{"compound": "WCl5/Ta(110), clean surface", "system": "coverage 0.81 per nm², intact", "method": "rev-vdW-DF2", "remark": "at best metastable, as a reacted form is lower in r2SCAN+rVV10", "shortest bond from adsorbate W to surface Ta [Å]": 2.64}